Calculated properties

| Compound | Space group | Theory | Result |
|---|---|---|---|
| V3W2 | C2/m, monoclinic | r2SCAN meta-GGA | shear modulus μ 59.6 GPa; modulus of elasticity 165 GPa; Poisson's ratio ν 0.39; D_calc 12.1 g/cm^3; K 242 GPa; universal anisotropic index 0.66 |
| LaYFe2Ge4 | Pm, monoclinic | r2SCAN meta-GGA | second-order elastic constant C44 47.2 GPa; second-order elastic constant C55 49.7 GPa; second-order elastic constant C66 34.5 GPa; second-order elastic constant C15 -7.2 GPa; second-order elastic constant C25 9.1 GPa; second-order elastic constant C35 -14.8 GPa |